First-principles data

Within HSE, the Nb₂Pt₃ (001) surface in Immm (14.2 Å film) is found to have a workfunction of 5.4 eV. The Au_Rh defect (site 2 of 2) in NbRh in P2/m (1 in 12) was studied in HSE, where its ΔE_sub equals 0.7 eV. Within r²SCAN, Cu₂Ti₃O₈ in C2/m (remark: not the ground state) is found to have a maximum local spin moment of 0.682 Bohr magnetons. Within r²SCAN+D3(BJ)+SOC, the HfGe (110) surface in Cmcm (10.4 Å film) (remark: doubtful: it includes the strain energy of another functional's geometry) is found to have an E_surf of 2.5 J m⁻². The V_Zn[0] defect (3-fold site) in Zn₂GeSiN₄ in Pm (32-atom cell, from the pure elements) was studied in optB88-vdW (remark: doubtful: it includes the strain energy of another functional's geometry), where its formation energy E_f equals 3.9 eV. Within HSE, the Cs₂NH₅ (010) surface in Cm (10.9 Å film) is found to have an EA of 0.6 eV. The Pt_Ag defect (site 1 of 2) in Fr₂Ag₂HfSe₄ in C2 (1 in 8) was studied in r²SCAN, where its net spin magnetisation per cell equals 1 Bohr magnetons and its maximum local spin moment equals 0.461 Bohr magnetons. Within GGA-PBEsol, the Zr_V defect in TiVMo₆ in P4/mmm (1 in 4) is found to have a density of states within about 0.4 eV of the Fermi energy of 0.673 states/eV per atom. Within HSE, the LaPt₂Ge (001) surface in Cmcm (12.5 Å film) (remark: doubtful: it includes the strain energy of another functional's geometry) is found to have an E_surf of 1.0 J m⁻². SnGeBi₄Te₈ in P2/m was studied in HSEsol, where its computed Eg (direct) equals 0.896 eV and its harmonic mean of the directional hole effective masses equals 0.318 m₀. Within GGA-PBEsol, Sr₃CoC₃P₃ in P6₃/m is found to have a ΔHf of -0.2 eV per atom. The (11-20) surface of PtPd2Ni4 in R3m (6.6 Å film) was studied in r²SCAN+rVV10, where its computed energy band gap equals 0.0 eV. The V_Cs[0] defect in Dion–Jacobson layered perovskite CsBiNb₂O₇ (44-atom cell, from the pure elements) was studied in MACE-MPA-0 (machine-learned potential), where its formation energy E_f equals 3.2 eV. Within GGA-PBEsol, the Cd₃SSeTe (101̄0) surface in P6₃mc (7.5 Å film) is found to have an EA of 4.3 eV. Within AM05, Ba₂SrS₃ in P3̄m1 is found to have a CBM effective mass of 0.41 m₀. FeCoPd₂As₂ in P4̄m2 was studied in r²SCAN (remark: doubtful), where its shear sound speed (polycrystalline) equals 1.813 km s⁻¹ and its Debye temperature from elastic constants equals 252.1 K. Within HSE, a neutral Ta-on-Pt antisite (next to 9 Pt and 3 Ta) in TaPt7 in C2/m (32-atom cell) is found to have a density of states within about 0.4 eV of the Fermi energy of 0.478 states/eV per atom. La₂Al₂Ge in Cmcm was studied in r²SCAN, where its a equals 4.164 angstrom, its lattice constant b equals 27.00 angstrom, its c-axis lattice parameter equals 4.608 angstrom, its crystal density equals 5.184 g/cm^3, its ⟨dNN⟩ equals 2.850 angstrom and its smallest interatomic separation equals 2.568 angstrom. Within r²SCAN, the V_Au[0] defect in AuCu₄Sn in F4̄3m (24-atom cell) is found to have a mean radial shift ⟨Δr⟩ of the defect's first neighbours (negative if inward) of -0.029 angstrom and a largest displacement of a host atom of 0.158 angstrom. Within r²SCAN, the Fe_Bi defect in Ba₂SnBiO₆ in Fm3̄m (1 in 4) is found to have a density of states within about 0.4 eV of the Fermi energy of 0.080 states/eV per atom, a spin polarization near EF of -8.13 %, a net spin magnetisation per cell of 4.79 Bohr magnetons and a maximum local spin moment of 4.053 Bohr magnetons. Within GGA-PBEsol, Ca₂CuNiSi₄ in Imm2 is found to have a polycrystalline P-wave velocity of 6.176 km s⁻¹, a shear sound speed (polycrystalline) of 3.482 km s⁻¹ and a Debye temperature from elastic constants of 445.6 K. The V_Zr[0] defect in Ra₂ZrSnO₆ in Fm3̄m (40-atom cell) was studied in HSE (remark: doubtful), where its computed maximum gap around the Fermi energy equals 4.593 eV. Within HSE06+D3(BJ), InSbO₃ in R3̄ is found to have a computed Eg (direct) of 4.259 eV. Within HSE, the V_Ge[0] defect in TaCuGe in Pnma (24-atom cell) is found to have a density of states within about 0.4 eV of the Fermi energy of 0.267 states/eV per atom. Within HSE, the RbBaBr₃ (100) surface in Pmmn (9.8 Å film) is found to have an E_surf of 0.2 J m⁻². Hf₂PdCu₂ in P4/mbm was studied in GGA-PBEsol, where its ΔHf equals -0.3 eV per atom. Within GGA-PBEsol, Cu₄Al₃ in R3 is found to have a volume of 13 A^3/atom. Within MACE-MPA-0 (machine-learned potential), Ti₂Ag₃ in I4/mmm is found to have a volume of 18 A^3/atom. Within r²SCAN, the Nb_Si defect in pyrochlore-type In₂Si₂O₇ (1 in 8) is found to have a ΔE_sub of 1.7 eV. The Br_S defect (site 5 of 5) in Sn₄S₅SeTe₂ in Pm (1 in 10) was studied in HSE06+D3(BJ), where its density of states within about 0.4 eV of the Fermi energy equals 0.177 states/eV per atom. The (11-20) surface of Pb3CdS2Se2 in R-3m (8.3 Å film) was studied in PET-MAD-S 1.6 (machine-learned potential), where its E_surf equals 0.3 J m⁻². Within r²SCAN+D3(BJ), a neutral S vacancy in CaSO4 in I41/a (24-atom cell) is found to have a net spin magnetisation per cell of 2 Bohr magnetons and a maximum local spin moment of 0.425 Bohr magnetons.